{"formula": "ordered Sb2Se0.5Te2.5", "case": "2D form", "xc": "GGA-PBE", "EA [eV]": 4.41}
{"formula": "Al2O3", "case": "thin film exposing the (0001) face, ~9 Å thick", "xc": "GGA-PBEsol", "EA [eV]": 1.82}